DFT results

WTeSe (space group R3m, No. 160) | r²SCAN+rVV10 | calculated density 9.38 g/cm^3 | formation energy ΔEcp relative to the most competing phases 47 meV atom⁻¹
GeTa10Mo6Se31 (space group R3m, No. 160) | r²SCAN+rVV10 | calculated density 7.84 g/cm^3 | formation energy ΔEcp relative to the most competing phases 44 meV atom⁻¹ | cohesion energy 5.13 eV/atom | density of states at the Fermi energy 0.32 per eV per atom
Zn4PS2Br(110) surface (space group I-42m, No. 121) | DFT (r2SCAN) | surface energy 0.5 J m⁻²
Y3Ni2RhSb3(116) surface (space group I-4m2, No. 119), no spin | DFT (r2SCAN) | work function Φ 3.7 eV
LiZnSb (space group F-43m, No. 216) | DFT (r2SCAN) | net spin moment 0.0 μ_B/atom
NaTl2Ba(BO3)3 (space group R3, No. 146) | hybrid DFT (HSE06) | computed E_gap 2.4 eV
Na2InGaGe4N8 (space group P1) | r²SCAN+rVV10 | K0 157 GPa
V2P (space group Pnma, No. 62) | DFT (r2SCAN) | net spin moment 0.0 μ_B/atom
LaCoAl (space group P4/nmm, No. 129) | DFT (r2SCAN) | K0 52 GPa
MnSbS2Br (space group C2/m), (100) surface | r²SCAN+rVV10 | surface energy 0.4 J m⁻²
Ca2NiAu (space group Amm2), (001) surface, sites: 2 | RPA, on RPBE's structures | CO adsorption energy (RPA) -1.34 eV
Ca3PtO6 (space group R-3, No. 148) | DFT (r2SCAN) (remark: the crystal is unstable) | decomposition energy per O2 released -1.81 eV per molecule
Ru2TeS3 (space group P21) | r²SCAN+rVV10 | average volume per atom 17 Å^3/atom
La4W6O23F (space group Pc) | hybrid DFT (HSE06) | computed E_gap 2.1 eV
La9O9(O3)(O2)4 (space group Cm, No. 8) | DFT (r2SCAN) | G-modulus 39 GPa | elastic modulus 103 GPa
NaGe (space group I4_1/a, No. 88) | DFT (r2SCAN) | net spin moment 0.0 μ_B/atom
LiIr (space group P6_3/mmc, No. 194), face: (0 0 1) | r²SCAN+rVV10 | area fraction of {0001} facets in the Wulff shape 12 %
Sc5Pd9ZnSn4 (space group I-4, No. 82) | DFT (r2SCAN) | average volume per atom 18 Å^3/atom
KGa5Ge3Si12Se4 (space group P-3m1, No. 164) | r²SCAN+rVV10 | net spin moment 0.0 μ_B/atom
Ti2TaNbC4(100) surface (space group I-4m2, No. 119) | DFT (r2SCAN) | surface energy 1.7 J m⁻²
NiPt2Si3 (space group Pnma) | DFT (r2SCAN) | G-modulus 86 GPa | elastic modulus 223 GPa
akimotoite (MgSiO3) | DFT (r2SCAN) | E_f -3.0 eV/atom; vs lab value: formation enthalpy -1486.6 kJ/mol (ilmenite, 298.15 K)
AgCuWS4 (space group I222, No. 23) | DFT (r2SCAN) | r2SCAN electronic dielectric constant 5.53
antiperovskite Mn3ZnN (space group Pm-3m) | DFT (r2SCAN) | net spin moment 0.0 μ_B/atom